First-principles data

Compound  Symmetry  Functional  Remark  Alloy formation enthalpy from the P3m1 parent compounds In3SeF7 and In3TeF7 [meV/atom]
In6TeSeF14  Cm  HSE06+D3(BJ)  doubtful: it includes the strain energy of another functional's geometry  0.793